DFT results

With optB86b-vdW, we obtain for a neutral Li vacancy defect in Li2CaGe in Fm-3m (pure-element reservoirs, 64-atom supercell) (remark: doubtful: it includes the strain energy of another functional's geometry) a defect formation enthalpy ΔH_f of -0.33 eV.
Calculations on Ta3Ag2 in I4/mmm with HSE06 yield a computed energy band gap of 0.00 eV.